formula	space group	theory	remark	energy of mixing from AgBr and AgCl in the F-43m structure [meV/atom]
Ag4Br3Cl	P-43m	DFT (PBE)	doubtful: it includes the strain energy of another functional's geometry	1.352